Calculated properties

We ran r²SCAN+rVV10 on an N atom (in C2H6N; bonded to 2 C, and to Zr of the surface; N-C 1.43 to 1.45 Å, N-surface Zr 2.13 Å) of the adsorbed product of the step Hf(NMe2)3* → Hf(NMe2)2* + NMe2* (earlier: Hf(NMe2)4 dissociates at its bond to NMe2) on ZrO2(-111) (monoclinic, clean surface) (coverage 0.75 per nm²) (remark: the product may have lower forms) and found that its Δz above the uppermost heavy atom of the adsorbate-free surface is 1.0 Å. We ran r²SCAN on HSE06 geometries on a defect pair of Zr-site Al and Hf-site W in hafnium zirconate [Pc] (polar orthorhombic phase, Hf and Zr in alternate (001) planes, charge +2, spin 1/2, about C1 symmetry, nucleus: O with 1 W at 1.97 Å and 2 Zr at 2.09 to 2.39 Å, 2.7 Å from the atom with the most spin) (remark: in a test radical the isotropic part was over 25% off the all-electron value) and found that its ¹⁷O A_iso is -10.1 MHz and its anisotropic part b of the ¹⁷O hyperfine interaction (A∥ = a_iso + 2b) is -8.48 MHz.